First-principles data

Formula & Case & Theory & Remark & Mean energy of the third-lowest minority-spin V d level in the conduction band (above the valence band edge) [eV] & Bottom of the third-lowest minority-spin V d level in the conduction band (above the valence band edge) [eV] & Top of the third-lowest minority-spin V d level in the conduction band (above the valence band edge) [eV] & Filling of the third-lowest minority-spin V d level in the conduction band [%] & Share on V of the third-lowest minority-spin V d level in the conduction band [%] \\
\hline
monoclinic β-Ga$_2$O$_3$ (C2/m) with 1.67% of the Ga atoms replaced by V (6.3×10²⁰ cm⁻³) & ordered array of neutral impurities, 6 nearest-neighbor O, pure host's r2SCAN lattice, spin-orbit coupling neglected & LAK on r2SCAN geometries & not checked against measurements & 6.71 & 6.31 & 7.14 & 0.0 & 30 \\